Task: estimate the TASK result for hexagonal Al5W intermetallic in P6322, No. 182 (remark: not checked against measurements).
Answer: areal ballistic conductance for transport normal to the (0001) plane 0.284 ×10¹⁵ S/m², areal ballistic conductance for transport normal to the (10-10) plane 0.304 ×10¹⁵ S/m², areal ballistic conductance for transport normal to the (11-20) plane 0.309 ×10¹⁵ S/m², areal ballistic conductance for transport normal to the (10-11) plane 0.293 ×10¹⁵ S/m² and ballistic conductance per area, mean over all planes 0.295 ×10¹⁵ S/m²

Task: estimate the LAK result for cubic HfSb (hafnium antimonide) in P213, No. 198 (cell and coordinates from the r²SCAN meta-GGA).
Answer: areal ballistic conductance for transport normal to the (001) plane 0.415 ×10¹⁵ S/m², areal ballistic conductance for transport normal to the (110) plane 0.412 ×10¹⁵ S/m² and areal ballistic conductance for transport normal to the (111) plane 0.422 ×10¹⁵ S/m²

Task: estimate the r2SCAN + spin-orbit coupling result for Li2CdSn in Fm-3m (r2SCAN structure) (remark: the lattice has imaginary phonons at 295 K in one or more functionals).
Answer: areal ballistic conductance for transport normal to the (001) plane 0.507 ×10¹⁵ S/m², areal ballistic conductance for transport normal to the (110) plane 0.569 ×10¹⁵ S/m² and areal ballistic conductance for transport normal to the (111) plane 0.584 ×10¹⁵ S/m²

Q: What does r2SCAN + spin-orbit coupling give for orthorhombic LuNiC2 (lutetium nickel carbide) in Amm2, No. 38 (r²SCAN geometry, a < b < c setting) (remark: the lattice has imaginary phonons at 295 K in one or more functionals)?
A: The areal ballistic conductance for transport normal to the (111) plane is 0.433 ×10¹⁵ S/m².

Task: estimate the TASK result for LiRhGa2 in Fm-3m (remark: not checked against measurements).
Answer: areal ballistic conductance for transport normal to the (001) plane 0.927 ×10¹⁵ S/m², areal ballistic conductance for transport normal to the (110) plane 0.887 ×10¹⁵ S/m², areal ballistic conductance for transport normal to the (111) plane 0.920 ×10¹⁵ S/m² and ballistic conductance per area, mean over all planes 0.911 ×10¹⁵ S/m²

Q: What does HSE06 hybrid DFT give for orthorhombic CaIrIn4 intermetallic in Pmma, No. 51 (crystal structure from r²SCAN, cell edges b, c, a in order of increasing length)?
A: The areal ballistic conductance for transport normal to the (001) plane is 0.207 ×10¹⁵ S/m², the areal ballistic conductance for transport normal to the (100) plane is 0.199 ×10¹⁵ S/m², the areal ballistic conductance for transport normal to the (010) plane is 0.314 ×10¹⁵ S/m², the areal ballistic conductance for transport normal to the (110) plane is 0.297 ×10¹⁵ S/m², the areal ballistic conductance for transport normal to the (101) plane is 0.214 ×10¹⁵ S/m² and the areal ballistic conductance for transport normal to the (011) plane is 0.301 ×10¹⁵ S/m².

Task: estimate the LAK result for V3B2 in P4/mbm (r2SCAN structure).
Answer: areal ballistic conductance for transport normal to the (001) plane 0.681 ×10¹⁵ S/m², areal ballistic conductance for transport normal to the (100) plane 0.481 ×10¹⁵ S/m², areal ballistic conductance for transport normal to the (110) plane 0.469 ×10¹⁵ S/m², areal ballistic conductance for transport normal to the (101) plane 0.620 ×10¹⁵ S/m² and areal ballistic conductance for transport normal to the (111) plane 0.582 ×10¹⁵ S/m²

Task: estimate the r2SCAN meta-GGA result for orthorhombic LuOsB2 (lutetium osmium boride) in Pnma, No. 62 (r2SCAN-relaxed structure, b < a < c).
Answer: areal ballistic conductance for transport normal to the (001) plane 0.229 ×10¹⁵ S/m², areal ballistic conductance for transport normal to the (100) plane 0.261 ×10¹⁵ S/m², areal ballistic conductance for transport normal to the (010) plane 0.231 ×10¹⁵ S/m², areal ballistic conductance for transport normal to the (110) plane 0.249 ×10¹⁵ S/m², areal ballistic conductance for transport normal to the (101) plane 0.235 ×10¹⁵ S/m² and areal ballistic conductance for transport normal to the (011) plane 0.230 ×10¹⁵ S/m²

Q: What does HSE06 hybrid DFT give for orthorhombic LuRhIn intermetallic in Pnma, No. 62 (r2SCAN-relaxed structure, b < a < c)?
A: The areal ballistic conductance for transport normal to the (001) plane is 0.252 ×10¹⁵ S/m², the areal ballistic conductance for transport normal to the (100) plane is 0.396 ×10¹⁵ S/m², the areal ballistic conductance for transport normal to the (010) plane is 0.557 ×10¹⁵ S/m², the areal ballistic conductance for transport normal to the (110) plane is 0.537 ×10¹⁵ S/m², the areal ballistic conductance for transport normal to the (101) plane is 0.351 ×10¹⁵ S/m² and the areal ballistic conductance for transport normal to the (011) plane is 0.516 ×10¹⁵ S/m².

Task: estimate the LAK result for tetragonal BaCu8P4 (barium copper phosphide) in I4/m, No. 87 (cell and coordinates from the r²SCAN meta-GGA).
Answer: areal ballistic conductance for transport normal to the (001) plane 0.481 ×10¹⁵ S/m², areal ballistic conductance for transport normal to the (100) plane 0.265 ×10¹⁵ S/m², areal ballistic conductance for transport normal to the (110) plane 0.269 ×10¹⁵ S/m², areal ballistic conductance for transport normal to the (101) plane 0.466 ×10¹⁵ S/m² and areal ballistic conductance for transport normal to the (111) plane 0.453 ×10¹⁵ S/m²

Q: What does r2SCAN meta-GGA give for orthorhombic NbCoSi (niobium cobalt silicide) in Pnma, No. 62 (r2SCAN-relaxed structure, b < a < c)?
A: The areal ballistic conductance for transport normal to the (001) plane is 0.160 ×10¹⁵ S/m², the areal ballistic conductance for transport normal to the (100) plane is 0.136 ×10¹⁵ S/m², the areal ballistic conductance for transport normal to the (010) plane is 0.193 ×10¹⁵ S/m², the areal ballistic conductance for transport normal to the (110) plane is 0.176 ×10¹⁵ S/m², the areal ballistic conductance for transport normal to the (101) plane is 0.149 ×10¹⁵ S/m² and the areal ballistic conductance for transport normal to the (011) plane is 0.188 ×10¹⁵ S/m².

Q: What does GGA-PBEsol give for orthorhombic Pt2NiGe (platinum nickel germanide) in Fmmm, No. 69 (r²SCAN geometry, a < b < c setting)?
A: The areal ballistic conductance for transport normal to the (001) plane is 0.146 ×10¹⁵ S/m², the areal ballistic conductance for transport normal to the (100) plane is 0.133 ×10¹⁵ S/m², the areal ballistic conductance for transport normal to the (010) plane is 0.161 ×10¹⁵ S/m², the areal ballistic conductance for transport normal to the (110) plane is 0.160 ×10¹⁵ S/m², the areal ballistic conductance for transport normal to the (101) plane is 0.151 ×10¹⁵ S/m² and the areal ballistic conductance for transport normal to the (011) plane is 0.160 ×10¹⁵ S/m².

Task: estimate the r2SCAN + spin-orbit coupling result for rhombohedral Ca2Pd3Ge (calcium palladium germanide) in R-3m, No. 166 (cell and coordinates from the r²SCAN meta-GGA).
Answer: areal ballistic conductance for transport normal to the (0001) plane 0.453 ×10¹⁵ S/m², areal ballistic conductance for transport normal to the (10-10) plane 0.300 ×10¹⁵ S/m², areal ballistic conductance for transport normal to the (11-20) plane 0.302 ×10¹⁵ S/m² and areal ballistic conductance for transport normal to the (10-11) plane 0.319 ×10¹⁵ S/m²

Task: estimate the r2SCAN + spin-orbit coupling result for BaNiSn3 in I4mm (r2SCAN structure).
Answer: areal ballistic conductance for transport normal to the (001) plane 0.285 ×10¹⁵ S/m², areal ballistic conductance for transport normal to the (100) plane 0.374 ×10¹⁵ S/m², areal ballistic conductance for transport normal to the (110) plane 0.366 ×10¹⁵ S/m², areal ballistic conductance for transport normal to the (101) plane 0.372 ×10¹⁵ S/m² and areal ballistic conductance for transport normal to the (111) plane 0.367 ×10¹⁵ S/m²

Q: What does RPBE give for tetragonal CaNi2P2 (calcium nickel phosphide) in I4/mmm, No. 139 (remark: not checked against measurements)?
A: The areal ballistic conductance for transport normal to the (001) plane is 0.651 ×10¹⁵ S/m², the areal ballistic conductance for transport normal to the (100) plane is 0.551 ×10¹⁵ S/m², the areal ballistic conductance for transport normal to the (110) plane is 0.555 ×10¹⁵ S/m², the areal ballistic conductance for transport normal to the (101) plane is 0.572 ×10¹⁵ S/m², the areal ballistic conductance for transport normal to the (111) plane is 0.560 ×10¹⁵ S/m² and the ballistic conductance per area, mean over all planes is 0.594 ×10¹⁵ S/m².

Task: estimate the r2SCAN meta-GGA result for Al4Ca in I4/mmm (remark: not checked against measurements).
Answer: areal ballistic conductance for transport normal to the (001) plane 0.257 ×10¹⁵ S/m², areal ballistic conductance for transport normal to the (100) plane 0.446 ×10¹⁵ S/m², areal ballistic conductance for transport normal to the (110) plane 0.449 ×10¹⁵ S/m², areal ballistic conductance for transport normal to the (101) plane 0.425 ×10¹⁵ S/m², areal ballistic conductance for transport normal to the (111) plane 0.438 ×10¹⁵ S/m² and ballistic conductance per area, mean over all planes 0.390 ×10¹⁵ S/m²